First-principles data

| crystal | case | functional | remark | Hf Bader charge (ground state) [e] | Bader charge on Hf in the core-hole state, including the charge of the hole [e] |
|---|---|---|---|---|---|
| fluorinated (001) surface of monoclinic HfO2 with a bridging F coverage of 7.6 nm⁻² | surface Hf atom (bonded to 4 O and 2 F, and to N of the adsorbate; 1.0 Å below the adsorbate-free surface's top heavy atom) beside intact adsorbed HNMe2, adsorption density 0.95 nm⁻² | r2SCAN on r2SCAN+rVV10 geometries | one of several forms of this termination; the surface is metastable, as it has a lower form | 2.65 | 2.80 |